Simulation summary

Task: estimate the r2SCAN result for a Ga atom (bonded to 4 O; 3.92 Å from the defect) at an O vacancy holding one H (charge -1; as H on metal; the missing O was bonded to 1 Ga and 3 Zn; nearest metals Ga at 1.7 Å, Zn at 1.8 Å, Zn at 2.1 Å, Ga at 3.7 Å and In at 3.7 Å) in underdense amorphous InGaZnO$_{4}$ of density 4.75 g/cm³ (remark: not checked against measurements; a learned potential made the glass; it may ionize in a larger cell; metals trap two of the electrons, and in HSE06 such forms are almost never as stable as charge +1; without the cell's charged background, about 0.2 eV higher per unit of positive charge; with the core hole its sign may differ).
Answer: initial-state Ga 1s binding-energy shift (relative to its element's mean in the defect-free film) -0.48 eV and initial-state Ga 1s binding-energy shift (relative to the same atom without the defect) 0.08 eV